At the rev-vdW-DF2//r2SCAN+rVV10 level, the reaction [C7H8N]* + MoO2Cl2 → Cl* + [C7H8N]MoO2Cl at a full inhibitor layer of p-toluidine (bound by toluidine → C7H8N* + ½ H2; 5.6 per nm²), less one molecule per cell, on bare TiN(100) (1.78 nm² cell) (remark: not checked against measurements; in the adsorbed product the ligand only bridges to the surface) shows an E(adsorbed products) − E(separated reactants) of -0.94 eV.
According to r2SCAN+rVV10, the reaction O-H* + acetone → O-(acetone·H)* on amorphous HfO2 with 6.7×10¹⁴ OH/cm² (1.19 nm² surface unit cell) (remark: not checked against measurements; includes a surface proton's move; one patch of a glass that a learned potential made) has an E(adsorbed products) − E(separated reactants) of -0.60 eV.
According to optB88-vdW//r2SCAN+rVV10, the reaction O-[C3H9Si]* + Cu(hfac)2 → O-Cu(hfac)* + [C3H9Si]hfac (Cu(hfac)2 = bis(hexafluoroacetylacetonato)copper) at a full inhibitor layer of (dimethylamino)trimethylsilane (bound by SiMe3(NMe2) + H* → SiC3H9* + C2H7N; 2.8 per nm²), less one molecule per cell, on amorphous SiO2 with 4.1×10¹⁴ OH/cm² (1.45 nm² surface unit cell) (remark: not checked against measurements; one patch of a glass that a learned potential made; the slab has a lower form) has an E(adsorbed products) − E(separated reactants) of 0.55 eV and a ΔE_rxn (separated reactants → separated products) of 1.22 eV.
At the r2SCAN+rVV10 level, the reaction HfCp(OMe)3 → Hf(C5H5)(OMe)2* + OMe* (HfCp(OMe)3 = (cyclopentadienyl)trimethoxohafnium) at a full inhibitor layer of butanethiol (bound by BuSH → C4H9S* + ½ H2; 6.1 per nm²), less one molecule per cell, on bare Cu(111) slab (1.48 nm² surface unit cell) (remark: not checked against measurements; a product has no bond to the surface, and might desorb; includes a rearrangement of the surface; the inhibitors move aside, over an unknown barrier) shows an E(adsorbed products) − E(separated reactants) of 1.16 eV.
According to r2SCAN+rVV10, the reaction WF6 → WF5* + F* on bare W(110) (1.13 nm² cell) (remark: not checked against measurements) has an E(adsorbed products) − E(separated reactants) of -3.69 eV.
According to r2SCAN+rVV10, the reaction N-H* + Cu(dmap)2 → N-Cu(dmap)* + Hdmap (Cu(dmap)2 = bis(1-dimethylamino-2-propoxo)copper) on amorphous Si3N4 surface with 4.3 NH2 nm⁻² and 4.3 NH nm⁻² (2.33 nm² surface unit cell) (remark: not checked against measurements; its edge-sharing tetrahedra may be unusually reactive; one patch of a glass that a learned potential made; the slab has a lower form) has an E(adsorbed products) − E(separated reactants) of -0.83 eV, a ΔE_rxn (separated reactants → separated products) of 0.23 eV and a desorption energy of the gaseous by-product of 1.06 eV.